Computed values

formula, space group, system, theory, remark, result
TiMo2SnSe8, "C2/m, no. 12", -, PBEsol, -, unit cell dimension a 11.88 Å; b 6.723 Å; c 7.757 Å; ρ 6.153 g/cm3; ⟨d_NN⟩ 2.542 Å; angle β between the conventional lattice vectors a and c 120.4 °
Pd4Au3Ag2Sn3, P-3m1, -1.2% biaxial strain in the (11-20) plane, r2SCAN, -, unit cell dimension a 4.605 Å; c 11.28 Å; ρ 12.56 g/cm3; ⟨d_NN⟩ 2.746 Å; shortest Ag nearest-neighbour distance 2.780 Å; d_max from Ag to its first coordination shell 3.343 Å
SrPbTi2O6, "I-42m, no. 121", +0.75% biaxial strain in the (110) plane, PBE, -, unit cell dimension a 5.591 Å; c 7.987 Å; ρ 6.473 g/cm3; ⟨d_NN⟩ 2.125 Å; shortest Ti nearest-neighbour distance 1.970 Å; d_max from Ti to its first coordination shell 1.999 Å
NbSiO4, "P2, no. 3", -, r2SCAN, -, unit cell dimension a 5.600 Å; b 6.413 Å; c 8.669 Å; ρ 2.960 g/cm3; ⟨d_NN⟩ 1.688 Å; angle β between the conventional lattice vectors a and c 90.87 °
ErEuPd8B2, "P6/mmm, no. 191", -, PBE+U, -, unit cell dimension a 5.472 Å; c 7.594 Å
CdPtH6, "R-3, no. 148", at 3 GPa, PBEsol, -, unit cell dimension a 4.421 Å; c 11.77 Å; ρ 7.842 g/cm3; ⟨d_NN⟩ 1.690 Å; shortest Cd nearest-neighbour distance 2.047 Å; d_max from Cd to its first coordination shell 2.047 Å
Li3AgCl3Br, "I4mm, no. 107", +1% uniaxial strain along [110], PBE, -, unit cell dimension a 5.201 Å; c 12.10 Å; ρ 3.196 g/cm3; ⟨d_NN⟩ 2.522 Å; shortest Cl nearest-neighbour distance 2.399 Å; average transverse strain -0.449 %
InAlPSb, "Pmm2, no. 25", -, PBEsol, -, unit cell dimension a 4.205 Å; b 4.272 Å; c 6.007 Å; ρ 4.532 g/cm3; ⟨d_NN⟩ 2.522 Å; shortest Al nearest-neighbour distance 2.437 Å
Ga4TeSe3, "P2/m, no. 10", -, r2SCAN+D3(BJ), -, unit cell dimension a 6.624 Å; b 3.844 Å; c 16.35 Å; ρ 5.133 g/cm3; ⟨d_NN⟩ 2.466 Å; angle β between the conventional lattice vectors a and c 90.91 °
HfZr2TiSi4, "Pmm2, no. 25", at 9 GPa, r2SCAN, doubtful: the cell's symmetry or starting geometry may have kept it from a lower structure, unit cell dimension a 3.775 Å; b 7.635 Å; c 4.410 Å; ρ 6.808 g/cm3; ⟨d_NN⟩ 2.671 Å; shortest Hf nearest-neighbour distance 2.722 Å
LiZrNbAg, "Pmm2, no. 25", -, PBE, -, unit cell dimension a 2.772 Å; b 4.451 Å; c 11.85 Å; ρ 6.788 g/cm3; ⟨d_NN⟩ 2.692 Å; shortest Li nearest-neighbour distance 2.600 Å
Fe2Co3Ni3, "Pmmm, no. 47", +3% biaxial strain in the (001) plane, PBEsol, -, unit cell dimension a 3.579 Å; b 3.615 Å; c 6.649 Å; ρ 8.966 g/cm3; ⟨d_NN⟩ 2.438 Å; shortest Fe nearest-neighbour distance 2.434 Å